Q: What does HSE06 on r2SCAN geometries give for an O atom (bonded to 2 In, 1 Ga and 1 Zn at 1.85 to 2.32 Å) in amorphous indium gallium zinc oxide with an atomic ratio of In:Ga:Zn = 1:3:6 (quenched sample no. 1, free of defects) (remark: such values missed their lab check; a learned potential made the glass)?
A: The quadrupole coupling C_Q of ¹⁷O is 2.38 MHz.

Task: estimate the LAK on r2SCAN geometries result for an O atom (bonded to 1 In and 2 Zn at 1.87 to 2.09 Å) in amorphous indium gallium zinc oxide with an atomic ratio of In:Ga:Zn = 1:3:2 (quenched sample no. 5, free of defects) (remark: such values missed their lab check; a learned potential made the glass).
Answer: quadrupole coupling C_Q of ¹⁷O 4.04 MHz

Task: estimate the LAK on r2SCAN geometries result for an O atom (bonded to 1 Ga and 2 Zn; 3.53 Å from the defect) at an O vacancy (charge 0; the missing O was bonded to 2 Ga and 2 Zn; nearest metals Ga at 1.6 Å, Ga at 1.7 Å, Zn at 2.6 Å, Zn at 2.8 Å and Zn at 3.3 Å) in amorphous Ga-Zn oxide (Ga:Zn = 1:2) (remark: such values missed their lab check; a learned potential made the glass; includes a lasting rearrangement of the glass).
Answer: quadrupole coupling C_Q of ¹⁷O 3.63 MHz

Q: What does LAK on r2SCAN geometries give for an O atom (bonded to 2 In and 1 Ga at 1.84 to 2.29 Å) in a-InGaZnO4 (cooling rate 270 K/ps) (quenched sample no. 6, free of defects) (remark: such values missed their lab check; a learned potential made the glass)?
A: The quadrupole coupling C_Q of ¹⁷O is 5.61 MHz.

Q: What does HSE06 on r2SCAN geometries give for an O atom (bonded to 3 In and 1 Ga; 3.90 Å from the defect) at an O vacancy holding two H (charge +2; as one H on metal and a hydroxyl; the missing O was bonded to 3 In and 1 Zn; nearest metals In at 1.9 Å, In at 2.3 Å, Zn at 2.6 Å, In at 2.8 Å and In at 3.4 Å) in amorphous indium gallium zinc oxide with an atomic ratio of In:Ga:Zn = 10:1:1 (remark: such values missed their lab check; a learned potential made the glass)?
A: The quadrupole coupling C_Q of ¹⁷O is -3.13 MHz.

Q: What does r2SCAN with semicore states give for an O atom (bonded to 1 In and 3 Zn at 1.91 to 2.25 Å) in amorphous In-Ga-Zn oxide (In:Ga:Zn = 1:1:2) (defect-free, quenched sample 6) (remark: such values missed their lab check; a learned potential made the glass)?
A: The quadrupole coupling C_Q of ¹⁷O is 2.83 MHz.

Task: estimate the LAK on r2SCAN geometries result for an O atom (bonded to 4 In; 2.96 Å from the defect) at interstitial H (charge -1; as H on metal; nearest metals In at 1.7 Å, In at 2.0 Å, In at 3.0 Å, In at 3.1 Å and In at 3.1 Å) in a-In2O3 (remark: such values missed their lab check; a learned potential made the glass; usually not the lowest form at this charge; includes a lasting rearrangement of the glass).
Answer: quadrupole coupling C_Q of ¹⁷O -2.04 MHz

Q: What does r2SCAN with semicore states give for an O atom (bonded to 2 In and 2 Ga at 1.89 to 2.57 Å) in amorphous In-Ga-Zn oxide (In:Ga:Zn = 2:2:1) (defect-free, quenched sample 2) (remark: such values missed their lab check; a learned potential made the glass)?
A: The quadrupole coupling C_Q of ¹⁷O is -3.02 MHz.

Q: What does r2SCAN with semicore states give for an O atom (bonded to 2 In, 2 Ga and 1 Zn at 1.83 to 2.57 Å) in amorphous indium gallium zinc oxide with an atomic ratio of In:Ga:Zn = 4:2:3 (quenched sample no. 5, free of defects) (remark: such values missed their lab check; a learned potential made the glass)?
A: The quadrupole coupling C_Q of ¹⁷O is -2.51 MHz.

Task: estimate the HSE06 on r2SCAN geometries result for an O atom (bonded to 3 In and 1 Zn; 3.48 Å from the defect) at interstitial H (charge +1; as a hydroxyl; nearest metals Zn at 2.2 Å, Zn at 2.4 Å, Zn at 2.5 Å, In at 2.6 Å and In at 2.7 Å) in amorphous In-Zn mixed oxide with a molar In-to-Zn ratio of 1:1 (remark: such values missed their lab check; a learned potential made the glass; includes a lasting rearrangement of the glass).
Answer: quadrupole coupling C_Q of ¹⁷O -2.58 MHz

Task: estimate the HSE06 on r2SCAN geometries result for an O atom (bonded to 3 In and 1 Zn; 3.89 Å from the defect) at interstitial H (charge -1; as a hydroxyl; nearest metals In at 2.4 Å, In at 2.5 Å, In at 2.8 Å, In at 2.9 Å and In at 2.9 Å) in amorphous indium gallium zinc oxide with an atomic ratio of In:Ga:Zn = 4:1:1 (remark: such values missed their lab check; a learned potential made the glass; it may ionize in a larger cell; metals trap two of the electrons, and in HSE06 such forms are almost never as stable as charge +1; includes a lasting rearrangement of the glass).
Answer: quadrupole coupling C_Q of ¹⁷O -2.81 MHz

Q: What does HSE06 on r2SCAN geometries give for an O atom (bonded to 1 Ga and 3 Zn; 3.97 Å from the defect) at an O vacancy holding two H (charge 0; as two H on metals; the missing O was bonded to 2 Ga and 2 Zn; nearest metals Ga at 1.9 Å, Zn at 2.3 Å, Zn at 2.7 Å, Zn at 3.0 Å and Ga at 3.0 Å) in amorphous Ga-Zn oxide (Ga:Zn = 1:1) (remark: such values missed their lab check; a learned potential made the glass; the sign means little, as η is near 1)?
A: The quadrupole coupling C_Q of ¹⁷O is -2.82 MHz.

Task: estimate the r2SCAN result for an O atom (bonded to 2 In and 2 Zn; 3.69 Å from the defect) at an O vacancy holding one H (charge -1; as H on metal; the missing O was bonded to 3 In; nearest metals In at 1.9 Å, In at 2.2 Å, In at 2.4 Å, In at 2.5 Å and Ga at 3.6 Å) in amorphous indium gallium zinc oxide with an atomic ratio of In:Ga:Zn = 5:1:6 (remark: such values missed their lab check; a learned potential made the glass; it may ionize in a larger cell; metals trap two of the electrons, and in HSE06 such forms are almost never as stable as charge +1; includes a lasting rearrangement of the glass).
Answer: quadrupole coupling C_Q of ¹⁷O -2.17 MHz and field-gradient asymmetry η 0.23

Task: estimate the HSE06 on r2SCAN geometries result for an O atom (bonded to 2 In and 1 Ga at 1.78 to 2.30 Å) in amorphous indium gallium zinc oxide with an atomic ratio of In:Ga:Zn = 3:2:1 (quenched sample no. 2, free of defects) (remark: such values missed their lab check; a learned potential made the glass).
Answer: quadrupole coupling C_Q of ¹⁷O 5.06 MHz

Q: What does HSE06 on r2SCAN geometries give for an O atom (bonded to 4 Zn at 1.93 to 2.04 Å) in amorphous In-Zn oxide (In:Zn = 1:5) (defect-free, quenched sample 1) (remark: such values missed their lab check; a learned potential made the glass)?
A: The quadrupole coupling C_Q of ¹⁷O is 3.08 MHz.

Q: What does HSE06 on r2SCAN geometries give for an O atom (bonded to 3 Ga; 3.43 Å from the defect) at interstitial H (charge -1; as H on metal; nearest metals Ga at 1.6 Å, Ga at 2.4 Å, Ga at 2.9 Å, Ga at 3.0 Å and Zn at 3.1 Å) in amorphous Ga-Zn mixed oxide with a molar Ga-to-Zn ratio of 5:1 (remark: such values missed their lab check; a learned potential made the glass; usually not the lowest form at this charge)?
A: The quadrupole coupling C_Q of ¹⁷O is 5.94 MHz.